Compound  Space group  Case  Theory  Remark  Result  expt.
TiV₂NbO₈  Cmmm  -0.5% (001) biaxial strain  DFT (PBEsol)  -  mean atomic volume 10 Å3/atom  -
indium mononitride  Fm3̄m  using the YN cell parameters  MACE-MPA-0 (machine-learned potential)  -  bulk modulus B 90 GPa  unstrained InN (rocksalt, Fm-3m): bulk modulus 170 GPa
WMo₃Te₈  Imm2  -  rev-vdW-DF2  -  longest W–neighbour distance in the first coordination sphere 2.736 Å  -
SrCoOTe  Cmcm  -  DFT (r2SCAN)  -  net magnetic moment μ 0.2 μB/atom  -
InGa2Sb3  Imm2  -  DFT-LDA  doubtful  density ρ 5.780 g/cm3  -
CsTl2FeF6  Fm-3m  -  DFT (r2SCAN)  -  maximum local spin moment 4.290 Bohr magnetons  -
zinc telluride  -  -1% (110) biaxial strain  DFT (PBE)  -  strain energy 1.758 meV per atom; mean in-plane normal stress in the tension-positive convention -0.874 GPa  -
WFe  Cmmm  -  DFT (PBE)  -  net magnetic moment μ 0.0 μB/atom  -
indium monophosphide  I4/mcm  -  DFT (PBEsol)  -  lowest ω_opt(Γ) (< 0 if imaginary) -144.1 cm^-1  -
HgBe₇Te₈  Pm  -  DFT (r2SCAN)  -  hole effective mass (harmonic mean over directions) 0.341 m0  -
Fe₃Pt₃Pd₂Ni₄  Pmm2  -  EAM (force field)  -  mean atomic volume 13 Å3/atom  -
B-Nb2O5  C2/c  -  PBE0@PBE  -  computed electronic band gap 5.3 eV  Nb2O5 (amorphous): band gap 3.4 eV
FePtPdNi  Pmm2  +1.2% biaxial strain in the (001) plane  EAM (force field)  -  strain energy 1.577 meV per atom; mean in-plane normal stress in the tension-positive convention 1.560 GPa  -
lithium metagallate  Pna2₁  -  HSE06@PBE  -  computed direct band gap 4.841 eV  band gap 5.6 eV (orthorhombic)
Au3In4  I4/mmm  -  WC  doubtful: it includes the strain energy of another functional's geometry  heat of formation -0.1 eV/atom  -
CuAlCr₄S₈  F4̄3m  at 12 GPa  DFT (PBE)  -  net magnetic moment μ 0.8 μB/atom  -